Simulation summary

crystal, space group, case, method, net Bader charge of helium [e], helium atomic volume V from Bader partitioning [Å3]
IrO2 (iridium oxide), P42/mnm, "migration of the He interstitial, at the highest-energy transition state for diffusion along [001], He coordinated by 4 O and 4 Ir", r2SCAN, -0.05, 4.2